Computed values

cubic lithium oxide (Li$_2$O) [No. 224]
functional: RPBE
frequency of the lowest Γ-point optical mode (negative values denote imaginary frequencies): 46.67 1/cm

trigonal LaBiS$_3$ [No. 156]
functional: PET-OMat-S (machine-learned potential)
frequency of the lowest Γ-point optical mode (negative values denote imaginary frequencies): 50.56 1/cm